First-principles data

When an unsupported 1.12-nm-thick nanosheet with (10-10) faces, made of hexagonal MoP (space group P-6m2) (8 atomic layers, unlike faces with the top one P-terminated, with 9.7 N atoms/nm² adsorbed in an ordered layer on the top face) is calculated with r2SCAN (remark: the adsorbed layer is unstable against desorbing as molecules), the height of N above the film's highest atom is 0.73 Å and the shortest distance from adsorbed N to P is 1.75 Å.
We ran r2SCAN on an unsupported 0.72-nm-thick nanosheet with (110) faces, made of cubic Al₃Sc (space group Pm-3m) (5 atomic layers, both faces Al-terminated, with 4.2 N atoms/nm² adsorbed in an ordered layer on the top face) and found that its height of N above the film's highest atom is 0.28 Å and its shortest distance from adsorbed N to Al is 1.75 Å.